Simulation summary

We ran ωB97X-D3(BJ) on the SiH2(OCH3)2 + AlH3 → SiH3OCH3 + AlH2(CH3O) ligand-exchange transition state in the gas phase (along the singlet reaction coordinate) and found that its magnitude of the imaginary frequency is 59 cm-1, its Si-Al distance (additional bond between the two reactants) is 2.75 Å, its Si-Al Mayer bond order (additional bond between the two reactants) is 0.19 and its total Hirshfeld charge on the first reactant's atoms is -0.01 e. When an N atom (in C12H29N3Ta; bonded to 2 C and Ta; one of 2 alike) of the adsorbed product of the step O-H* + Ta(NtBu)(NEt2)3 → O-Ta(NtBu)(NEt2)2* + HNEt2 on amorphous Ta2O5 with 4.7 OH per nm² (coverage 0.79 per nm²) is calculated with r2SCAN+rVV10 (remark: one small patch, and a learned potential made the glass; the surface is metastable, as it has a lower form; the product may have lower forms), the shortest bond length N-C is 1.46 Å, the longest bond length N-C is 1.47 Å, the bond length N-Ta is 2.01 Å and the height above the adsorbate-free surface's top heavy atom is 1.1 Å. We ran r2SCAN+rVV10 on the reaction O-H* + O-Ta(OEt)4* → (O)2Ta(OEt)3* + EtOH (later ligand exchange; following O-H* + Ta(OEt)5 → O-Ta(OEt)4* + EtOH; the grafted Ta is bonded to one O and one OH of the surface) on amorphous SiO2 with a surface OH density of 4.1 nm⁻² (computational cell spanning 1.45 nm^2) (remark: one patch of a glass that a learned potential made) and found that its zero-point correction to the activation barrier is -0.11 eV and its zero-point correction to the reaction energy (to the separated products) is -0.06 eV. We ran DFT-r2SCAN on a complex of substitutional C on the B site and substitutional C on the B site (CB–CB) in cubic BN (defect charge of 0) (remark: such values missed their lab check, which had only other elements) and found that its initial-state B 1s binding-energy shift from the perfect crystal (mean over 2 atoms 2.1 Å from the defect's centre) is 0.42 eV, its initial-state B 1s binding-energy shift from the perfect crystal (mean over 4 atoms 2.9 Å from the defect's centre) is 0.38 eV and its initial-state B 1s binding-energy shift from the perfect crystal (one atom 3.8 Å from the defect's centre) is -0.56 eV. When Hf/N-terminated HfN(100) with adsorbed Hf(HF)NF3 is calculated with r2SCAN+rVV10//rev-vdW-DF2 (remark: the same calculation in rev-vdW-DF2 missed its lab check), the formation energy (against Hf(s), HF(g), NH3(g) and H2(g)) is -10.18 eV. We ran ωB97M-V//ωB97X-D3(BJ) on the gas-phase dissociative electron attachment e⁻ + BH(tBu)2 → BH(tBu) + tBu⁻ (remark: not checked against measurements) and found that its thermochemical threshold energy at 0 K is 4.17 eV. When Ag at the (20-21)[1-210] symmetric tilt grain boundary in hcp Ru (substituting for Ru, 1.39 solute atoms per nm²) is calculated with LAK + Landauer transport (remark: the same calculation in r2SCAN missed its lab check on pure metals' clean boundaries; may not be converged), the specific resistance added to the clean boundary's is 0.065 fΩ m², the specific resistance is 0.531 fΩ m², the mean electron reflection probability is 44.5 % and the Landauer conductance per area is 0.8369 ×10¹⁵ S/m². When an ordered monolayer of the thiol C8H18S (R-SH → RS* + H*, R = octyl, H* on a surface anion) on rutile GeO2, clean (110) surface (areal density 2.8 nm⁻², 1-molecule supercell) is calculated with r2SCAN+rVV10 on rev-vdW-DF2 geometries (remark: this kind of calculation missed its lab check; sensitive to the slab's thickness; such changes were mostly too negative), the change in work function on coating (the step in the vacuum level, with no band bending) is -1.80 eV.